Simulation summary

According to r²SCAN, TaWMn4 (P-3m1) has a largest sphere-integrated spin magnetic moment of 2.74 μB.